First-principles data

monoclinic HfO2 (P21/c), Si on Hf's site next to Zr on Hf's site, charge -1, spin 1/2, about C1 symmetry, nucleus: O with 1 Si at 1.67 Å and 2 Hf at 2.11 to 2.19 Å, 1.67 Å from the atom with the most spin by r²SCAN on HSE06 geometries (remark: in a test radical the isotropic part was over 25% off the all-electron value) -> ¹⁷O A$_{iso}$ -64.9 MHz, anisotropic ¹⁷O hyperfine coupling constant b (A∥ = a + 2b) -8.49 MHz
short-circuited V(001)/BaTiO$_{3}$(001)/V(001) capacitor with a tetragonal P4mm film, 17 cation planes thick, ending in BaO, bcc V strained to fit the film, started as one domain, polarity named as it started, planes counted from the interface that the polarization points away from by r²SCAN+rVV10 (remark: not checked against measurements; the electrode is strained by up to 5.9%; the film split into two opposed domains, so its polarization and field are only means) -> DOS at the Fermi level in cation layer 7 0.010 per eV per cation, DOS at the Fermi level in cation layer 8 0.94 per eV per cation, DOS at the Fermi level in cation layer 9 0.014 per eV per cation, DOS at the Fermi level in cation layer 10 1.2 per eV per cation, DOS at the Fermi level in cation layer 11 0.015 per eV per cation, DOS at the Fermi level in cation layer 12 0.98 per eV per cation
Cl_O defect in a-Ga-Zn-O (Ga/Zn = 1/5), mean over sites, Fermi level at the conduction band minimum, against ½Cl2 and ½O2 by DD-PBE0 (remark: a learned potential made the glass; not checked against measurements) -> formation energy at charge +1 2.15 eV
diamond cubic Si (#227), nearest-neighbor $\mathrm{Se_{Si}}$–$\mathrm{Te_{Si}}$ pair, charge +1, spin 1/2, about C3v symmetry, nucleus: Se with 3 Si at 2.41 to 2.42 Å, part of the defect, 2.41 Å from the atom with the most spin by DD-PBE0 on HSE06 geometries (remark: probably depends on the cell's size; sensitive to the k-mesh; the isotropic part lacks core polarization) -> isotropic ⁷⁷Se hyperfine coupling constant 769 MHz, ⁷⁷Se dipolar hyperfine constant T (A∥ = A$_{iso}$ + 2T) 14.3 MHz
O diffusion along the Σ3(111)[1$\bar{1}$0] symmetric tilt GB in fcc Ir by DFT (PBEsol) (remark: the same calculation in r2SCAN missed its lab check) -> migration activation energy E$_{m}$ of the O interstitial along [1$\bar{1}$0] 2.27 eV, migration activation energy E$_{m}$ of the O interstitial along [11$\bar{2}$] 2.27 eV
In-Zn-O in the amorphous phase (In:Zn at. ratio 2:1), O atom (of a hydroxyl; neighbours Zn at 2.13 Å (which has 5 O), In at 2.17 Å (6 O), In at 2.27 Å (6 O); H at 0.978 Å; 0.98 Å from the defect) at interstitial H (charge +1; as a hydroxyl; nearest metals Zn at 2.4 Å, In at 2.5 Å, Zn at 2.5 Å, In at 2.9 Å and Zn at 3.1 Å) by r2SCAN meta-GGA (remark: such values missed their lab check; a learned potential made the glass) -> ¹⁷O C_Q -5.52 MHz, asymmetry parameter of the nuclear quadrupole interaction 0.72
a-InGaZnO (In:Ga:Zn = 5:1:6), Zn atom (bonded to 5 O; to 6 O without the defect; 2.96 Å from the defect) at an O vacancy with one H 3.3 Å away (charge -1; as H on metal; the missing O was bonded to 2 In and 2 Zn; the metals nearest to the vacant site are In at 1.6 Å, Zn at 1.8 Å, Zn at 2.0 Å, Zn at 2.3 Å and Zn at 3.6 Å) by r2SCAN meta-GGA (remark: not checked against measurements; a learned potential made the glass; it may ionize in a larger cell; metals trap two of the electrons, and in HSE06 such forms are almost never as stable as charge +1; without the cell's charged background, about 0.2 eV higher per unit of positive charge; with the core hole its sign may differ) -> initial-state contribution to the Zn 1s binding energy shift from the average over Zn atoms in the defect-free film -0.18 eV, initial-state Zn 1s core-level binding energy shift relative to the same atom in the defect-free structure 0.07 eV
Ga-Zn-O in the amorphous phase (Ga:Zn at. ratio 2:1), Ga atom (with a share of the trapped electrons; neighbours O at 1.89, 1.90 and 1.99 Å; nearest metal Zn at 2.43 Å; 3.12 Å from the defect) at interstitial H (charge -1; as a hydroxyl; nearest metals Ga at 2.4 Å, Zn at 2.7 Å, Ga at 2.8 Å, Ga at 3.0 Å and Ga at 3.0 Å) by HSE06 ΔSCF on r²SCAN geometries (remark: not checked against measurements; a learned potential made the glass; metals trap two of the electrons; without the cell's charged background, about 0.2 eV higher per unit of positive charge) -> gallium 2p core-level binding energy minus its mean value in the film without defects -0.75 eV
CF$_{2}$/Ni(100), clean surface, coverage 1.04 per nm², intact by r²SCAN+rVV10 (remark: this method missed its lab check; at best metastable, as a reacted form is lower in r2SCAN+rVV10) -> energy of adsorption, negative when adsorption is favorable -2.87 eV
Ge(111) with each topmost Ge atom capped by a single H, band of the antisymmetric Si-C stretch of CH3 bonded to Si (mixed with the rock of CH3 bonded to Si; 2 modes per cell) at the reacting site after the step Ge-H* + SiMe3(NMe2) → Ge-SiMe3* + HNMe2, 1.2 nm² cell by r²SCAN+rVV10 (remark: the product may have lower forms) -> average length of the bonds undergoing the stretching vibration 1.869 Å, longitudinal interatomic force constant (Cartesian IFC) of the bond 14.4 eV/Å², share of the assigned vibration in the band 48 %
HfO$_{2}$ + 12.5 at.% Eu (cation basis), orthorhombic Pbca, antipolar, with 3.12% of O sites empty to balance the dopant charge, stress-free, one quasi-random Hf28Eu4O62 cell by r²SCAN+rVV10 -> cell volume per cation 34.02 Å3
ZrC (Fm-3m), O migration by the interstitial mechanism, at rest O takes a site of C and pushes that atom out by PBEsol on rescaled r²SCAN geometries (remark: not checked against measurements; reaching this path from the most stable site may cost more) -> E$_{m}$ (3D diffusion, without ZPE) 2.18 eV, energy barrier to diffusion in 3D with zero-point vibrational energy from r2SCAN 2.21 eV
SiH$_{3}$Cl* on Ni/Si-terminated NiSi(111) precovered with 1.7 CH$_{2}$CHCH$_{2}$/nm², 1.16 nm² cell by rev-vdW-DF2 -> shortest Si-Ni distance (adsorbate Si, surface Ni) 2.36 Å, nearest-neighbor distance from adsorbate Si to surface Si 2.74 Å, shortest H-Ni distance (adsorbate H, surface Ni) 1.52 Å, longest intra-adsorbate Si-H bond length 1.80 Å, Si–Cl bond distance in the adsorbate 2.13 Å
H-passivated Si(001)-2×1, reaction GeH3SiH3(g) + H* → SiH3* + GeH4(g) (exchange with a surface group; the molecule's Si atom gives one of its own H atoms to the leaving group, and takes the surface's) at a surface Ge atom next to Si, 2.36 nm² cell by rev-vdW-DF2//r²SCAN+rVV10 (remark: not checked against measurements) -> initial-state adsorption energy ΔE$_{ads}$ (negative if energetically favourable) -0.38 eV, overall reaction energy ΔE (isolated reactants → isolated products) -0.31 eV, pre-desorption reaction energy E$_{rxn}$ (vs. separated reactants) -0.46 eV, desorption energy of the gaseous byproduct 0.15 eV
monoclinic ZrO$_{2}$ (#14), nearest-neighbor $\mathrm{Al_{Zr}}$–$\mathrm{Cl_{O}}$ pair, charge +1, spin 1/2, on the O site with 3 Zr at a mean 2.09 Å, about C1 symmetry, nucleus: O with 3 Zr at 2.17 to 2.24 Å, with the most spin by DD-PBE0 on HSE06 geometries (remark: this charge is never the stable one) -> ¹⁷O A$_{iso}$ -46.0 MHz, anisotropic ¹⁷O hyperfine coupling constant b (A∥ = a + 2b) -118 MHz, ¹⁷O quadrupole coupling constant -12.5 MHz, spin-up minus spin-down electron count in the atom's Voronoi cell 0.768 electrons
LiF surface with (100) orientation, ligand transfer F* + SiI(CH3)3 → I* + SiF(CH3)3, which hands I to a top Li atom (originally bonded to 5 F), 1.18 nm² cell by r²SCAN+rVV10 -> zero-point correction to the activation barrier from the adsorbed state -0.02 eV, ZPE correction to E$_{TS}$ (referenced to separated reactants) -0.02 eV, zero-point energy change upon adsorption prior to reaction 0 eV